{"formula": "polar orthorhombic (Pca2_1) Hf0.5Zr0.5O2, La on 6.25% of cation sites, compensating O vacancies on 1.56% of O sites, uncompensated O vacancies on 1.56% of O sites", "case": "unstressed, one Hf15Zr15La2O62 SQS, uniform polarization inversion, polar → tetragonal → reversed polar", "xc": "DFT-PBEsol", "remark": "not checked against measurements; an electronic state is unsure", "switching barrier [meV per formula unit]": 60.3, "energy of the reversed state relative to the start, with the dopants left in place [meV per formula unit]": 44.5}
{"formula": "wurtzite ZnO with Be on 8.33% of the cation sites", "case": "(0001) film at -2% biaxial strain, one quasi-random Zn44Be4O48 cell, lowest unconstrained path found for polarization reversal in 48 formula units", "xc": "DFT-PBEsol", "remark": "not checked against measurements", "switching barrier [meV per formula unit]": 62.4}
{"formula": "Ba-substituted polar orthorhombic Hf0.5Zr0.5O2 with Ba on 6.25% of cation sites and 3.12% of the O sites vacant to compensate it", "case": "(001) thin film, 0% epitaxial strain, one Hf15Zr15Ba2O62 SQS supercell, lowest unconstrained path found for ferroelectric switching of 32 f.u.", "xc": "HSE06 on r²SCAN+rVV10 geometries", "remark": "not checked against measurements", "switching barrier [meV per formula unit]": 33.4}
{"formula": "polar orthorhombic (Pca21) ZrO2 with Be on 3.12% of the cation sites and compensating vacancies on 1.56% of the O sites", "case": "(111) film at 0% biaxial strain, one quasi-random Zr31BeO63 cell, lowest unconstrained path found for polarization reversal in 32 formula units", "xc": "HSE06 on r²SCAN+rVV10 geometries", "remark": "not checked against measurements", "switching barrier [meV per formula unit]": 18.4}
{"formula": "Pca21 ZrO2 with N replacing 3.12% of the anions and Cl replacing 3.12% of the anions", "case": "tetragonal-phase-mediated homogeneous ferroelectric switching, Zr32O60N2Cl2 supercell, zero external stress", "xc": "DFT-r2SCAN", "remark": "not checked against measurements", "switching barrier [meV per formula unit]": 73.5, "energy of the reversed state relative to the start, with the dopants left in place [meV per formula unit]": 7.4, "spontaneous polarization (half the charge switched along c) [μC/cm²]": 49.4}
{"formula": "polar Pca2₁ phase of Hf0.25Zr0.75O2 with 6.25 cat.% Ti", "case": "fully relaxed at zero stress, one Zr23Hf7Ti2O64 special quasirandom structure, uniform switching path that exchanges the polar and spacer layers", "xc": "r²SCAN+rVV10", "remark": "not checked against measurements; another path to the same state is lower", "switching barrier [meV per formula unit]": 78.4}
{"formula": "Sr,W-codoped polar orthorhombic ZrO2 (Pca2₁) with 6.25% Sr and 6.25% W on the cation sites", "case": "unstressed, one Zr28Sr2W2O64 SQS, uniform polarization inversion, polar → tetragonal → reversed polar", "xc": "HSE06 on r²SCAN+rVV10 geometries", "remark": "not checked against measurements; probably an upper bound", "switching barrier [meV per formula unit]": 8.3}
{"formula": "Ba,Nb-codoped polar orthorhombic ZrO2 (Pca2₁) with 6.25% Ba and 12.5% Nb on the cation sites", "case": "fully relaxed at zero stress, one Zr26Nb4Ba2O64 special quasirandom structure, uniform switching path that exchanges the polar and spacer layers", "xc": "DFT-PBEsol", "remark": "not checked against measurements", "switching barrier [meV per formula unit]": 32.9, "energy of the reversed state relative to the start, with the dopants left in place [meV per formula unit]": -6.8, "spontaneous polarization (half the charge switched along c) [μC/cm²]": 49.7}
{"formula": "polar orthorhombic (Pca2_1) HfO2, Mg on 3.12% of cation sites, compensating O vacancies on 1.56% of O sites, uncompensated O vacancies on 1.56% of O sites", "case": "zero stress, single Hf31MgO62 SQS, lowest-energy unconstrained switching path found, 32 f.u. reversed", "xc": "DFT (LDA)", "remark": "not checked against measurements; may be too high; a path that begins at a vacancy wasn't tried", "switching barrier [meV per formula unit]": 53.6}
{"formula": "polar Pca2₁ phase of ZrO2 with 12.5 cat.% Ce", "case": "(111) thin film, in-plane biaxial strain 0%, one Zr28Ce4O64 quasirandom supercell, homogeneous ferroelectric switching with the path passing through the tetragonal polymorph", "xc": "DFT-r2SCAN", "remark": "not checked against measurements", "switching barrier [meV per formula unit]": 25.1, "energy of the reversed state relative to the start, with the dopants left in place [meV per formula unit]": 2.9, "spontaneous polarization (half the charge switched along c) [μC/cm²]": 45.7}
{"formula": "indium- and lanthanum-codoped wurtzite AlN, with 4.17% and 4.17% of cation sites occupied, respectively", "case": "zero pressure, single Al44In2La2N48 SQS realization, uniform (no nucleation or domain walls) switching through the layered hexagonal structure", "xc": "HSE06 on r²SCAN+rVV10 geometries", "remark": "not checked against measurements", "switching barrier [meV per formula unit]": 270.5}
{"formula": "Ba,Mo-codoped polar orthorhombic ZrO2 (Pca2₁) with 3.12% Ba and 3.12% Mo on the cation sites", "case": "unstressed, one Zr30BaMoO64 SQS, uniform polarization inversion, polar → tetragonal → reversed polar", "xc": "DFT (LDA)", "remark": "not checked against measurements", "switching barrier [meV per formula unit]": 28.9, "energy of the reversed state relative to the start, with the dopants left in place [meV per formula unit]": -12.5, "spontaneous polarization (half the charge switched along c) [μC/cm²]": 55.6}
{"formula": "Zn-substituted polar orthorhombic ZrO2 with Zn on 3.12% of cation sites and 1.56% of the O sites vacant to compensate it", "case": "(111) layer under equibiaxial strain of -2%, one Zr31ZnO63 special quasi-random cell, domain-wall-free switching through Pbcm with oxygen displaced across the cation layers", "xc": "DFT-r2SCAN", "remark": "not checked against measurements", "switching barrier [meV per formula unit]": 120.5, "energy of the reversed state relative to the start, with the dopants left in place [meV per formula unit]": 0.3, "spontaneous polarization (half the charge switched along c) [μC/cm²]": 65.3}
{"formula": "polar orthorhombic (Pca21) Hf0.5Zr0.5O2 with Sr on 6.25% of the cation sites and compensating vacancies on 3.12% of the O sites", "case": "(001) film at +2% biaxial strain, one quasi-random Hf15Zr15Sr2O62 cell, lowest unconstrained path found for polarization reversal in 32 formula units", "xc": "DFT-r2SCAN", "remark": "not checked against measurements; the path passes a structure below both polar states", "switching barrier [meV per formula unit]": 29.1}
{"formula": "gallium- and yttrium-codoped wurtzite AlN, with 4.17% and 4.17% of cation sites occupied, respectively", "case": "zero stress, single Al44Ga2Y2N48 SQS, lowest-energy unconstrained switching path found, 48 f.u. reversed", "xc": "DFT (LDA)", "remark": "not checked against measurements", "switching barrier [meV per formula unit]": 87.2}
{"formula": "Pca21 HfO2 with S replacing 6.25% of the anions", "case": "stress-free Hf32O60S4 supercell, uniform polarization switching through the Pbcm phase, oxygen passing through the cation planes", "xc": "HSE06 on r²SCAN+rVV10 geometries", "remark": "not checked against measurements", "switching barrier [meV per formula unit]": 108.9}
{"formula": "sodium- and yttrium-codoped wurtzite ZnO, with 16.7% and 16.7% of cation sites occupied, respectively", "case": "zero stress, single Zn32Na8Y8O48 SQS, lowest-energy unconstrained switching path found, 48 f.u. reversed", "xc": "DFT-r2SCAN", "remark": "not checked against measurements", "switching barrier [meV per formula unit]": 21.1}
{"formula": "wurtzite ZnO doped with Li on 4.17% of cation sites and charge-compensated by vacancies on 2.08% of the O sites", "case": "zero stress, single Zn46Li2O47 SQS, lowest-energy unconstrained switching path found, 48 f.u. reversed", "xc": "DFT-PBEsol", "remark": "not checked against measurements", "switching barrier [meV per formula unit]": 51.1}
{"formula": "polar orthorhombic (Pca2_1) Hf0.5Zr0.5O2, Mg on 3.12% of cation sites, compensating O vacancies on 1.56% of O sites, uncompensated O vacancies on 1.56% of O sites", "case": "zero pressure, single Zr16Hf15MgO62 SQS realization, uniform (no nucleation or domain walls) switching via Pbcm with through-plane O displacement past the cations", "xc": "HSE06 on r²SCAN+rVV10 geometries", "remark": "not checked against measurements", "switching barrier [meV per formula unit]": 170.1}
{"formula": "Ge,Sn-codoped polar orthorhombic ZrO2 (Pca2₁) with 3.12% Ge and 3.12% Sn on the cation sites", "case": "unstressed, one Zr30GeSnO64 SQS, uniform polarization inversion, polar → tetragonal → reversed polar", "xc": "DFT-PBEsol", "remark": "not checked against measurements", "switching barrier [meV per formula unit]": 26.2, "energy of the reversed state relative to the start, with the dopants left in place [meV per formula unit]": 3.7, "spontaneous polarization (half the charge switched along c) [μC/cm²]": 49.0}
{"formula": "w-ZnO:Co with Co at 4.17% of cation sites", "case": "zero pressure, single Zn46Co2O48 SQS realization, uniform (no nucleation or domain walls) switching through the layered hexagonal structure", "xc": "HSE06 on r²SCAN+rVV10 geometries", "remark": "not checked against measurements; a structure has almost no gap, so the k-mesh may be too coarse", "switching barrier [meV per formula unit]": 132.4}
{"formula": "Y,H-codoped polar orthorhombic Hf0.5Zr0.5O2 (Pca2₁) with Y on 6.25% of cation sites and H on 3.12% of anion sites", "case": "unstressed, one Hf15Zr15Y2O62H2 SQS, uniform polarization inversion, polar → tetragonal → reversed polar", "xc": "r²SCAN+rVV10", "remark": "not checked against measurements", "switching barrier [meV per formula unit]": 57.1, "energy of the reversed state relative to the start, with the dopants left in place [meV per formula unit]": 19.6, "spontaneous polarization (half the charge switched along c) [μC/cm²]": 49.7}
{"formula": "magnesium- and molybdenum-codoped wurtzite GaN, with 12.5% and 4.17% of cation sites occupied, respectively", "case": "zero pressure, single Ga40Mg6Mo2N48 SQS realization, uniform (no nucleation or domain walls) switching through the layered hexagonal structure", "xc": "DFT-PBEsol", "remark": "not checked against measurements", "switching barrier [meV per formula unit]": 312.6, "energy of the reversed state relative to the start, with the dopants left in place [meV per formula unit]": 5.9, "spontaneous polarization (half the charge switched along c) [μC/cm²]": 129.6}
{"formula": "Pca2₁ HfO2 with 12.5% Y on cation sites and compensating vacancies on 3.12% of O sites, dopants filling adjacent cation planes perpendicular to the b axis in turn", "case": "stress-free Hf28Y4O62 supercell, uniform polarization switching through the Pbcm phase, oxygen passing through the cation planes", "xc": "DFT-PBEsol", "remark": "not checked against measurements", "switching barrier [meV per formula unit]": 163.5, "energy of the reversed state relative to the start, with the dopants left in place [meV per formula unit]": 16.3, "spontaneous polarization (half the charge switched along c) [μC/cm²]": 69.1}
{"formula": "Sr,Ta-codoped polar orthorhombic Hf0.5Zr0.5O2 (Pca2₁) with 6.25% Sr and 12.5% Ta on the cation sites", "case": "zero stress, single Hf13Zr13Ta4Sr2O64 SQS, lowest-energy unconstrained switching path found, 32 f.u. reversed", "xc": "r²SCAN+rVV10", "remark": "not checked against measurements", "switching barrier [meV per formula unit]": 27.2}
{"formula": "Pca2_1 Hf0.5Zr0.5O2:(Al,Gd) with 3.12% Al and 3.12% Gd on the cation sublattice and 1.56% charge-compensating V_O on the O sublattice", "case": "zero pressure, single Hf15Zr15AlGdO63 SQS realization, uniform (no nucleation or domain walls) switching via Pbcm with through-plane O displacement past the cations", "xc": "DFT-PBEsol", "remark": "not checked against measurements", "switching barrier [meV per formula unit]": 133.7, "energy of the reversed state relative to the start, with the dopants left in place [meV per formula unit]": -0.2, "spontaneous polarization (half the charge switched along c) [μC/cm²]": 69.7}